DFT results

Compound	System	Functional	Remark	Largest depth attained by Ar along the inward normal from the uppermost host atom (negative above it) [Å]	Distance of closest approach between the projectile and any Cl atom [Å]	Distance of closest approach between the projectile and any H atom [Å]	Distance of closest approach between the projectile and any Hf atom [Å]	Distance of closest approach between the projectile and any O atom [Å]
initially bare monoclinic HfO2(-111), after adding 10.7 HCl per nm²	one impact of a neutral 25 eV Ar atom, incident along the normal, on a line that passes 1.65 Å from Cl 1.4 Å below the top and 0.67 Å from H 4.0 Å below the top, slab at 0 K	r2SCAN molecular dynamics	one trajectory, not a mean	4.37	2.21	1.56	2.07	1.84